Computed values

1. monoclinic hafnium dioxide, tantalum–nitrogen defect pair (Ta_{Hf}–N_{i}), charge 0, on the O site with 3 Hf at 2.04 to 2.14 Å: r²SCAN (remark: such values missed their lab check) O 1s XPS binding energy shift from the pristine host (initial-state approximation, one atom 3.2 Å away from the defect center) -0.39 eV, O 1s XPS binding energy shift from the pristine host (initial-state approximation, one atom 3.3 Å away from the defect center) 0.00 eV, initial-state O 1s core-level binding-energy shift relative to the perfect crystal (single atom 3.4 Å from the defect center, lower value of the 2 inequivalent sites at that distance) -0.02 eV, O 1s BE shift vs. defect-free bulk in the initial-state approximation (single atom 3.4 Å from the defect centre, higher-valued of 2 environments at this distance) 0.18 eV, O 1s XPS binding energy shift from the pristine host (initial-state approximation, one atom 3.7 Å away from the defect center) 0.05 eV, O 1s XPS binding energy shift from the pristine host (initial-state approximation, one atom 5.7 Å away from the defect center) -0.17 eV